Simulation summary

[r²SCAN] NiPd5Cu4 (space group P4/mmm): calculated Eg = 0.0 eV
[r²SCAN+U shifted to the HSE06 gap] LuWO4 (space group I41/a): refractive index perpendicular to the c axis at 589 nm = 2.32, refractive index nc at 589 nm = 2.20